Task: estimate the DFT-PBEsol result for AuCdLaSb2 (#156).
Answer: elastic constant C44 15.50 GPa, Poisson's ratio (Hill average) 0.317, longitudinal speed of sound in a polycrystal 3.306 km/s, transverse speed of sound in a polycrystal 1.710 km/s and elastic Debye temperature 185.9 K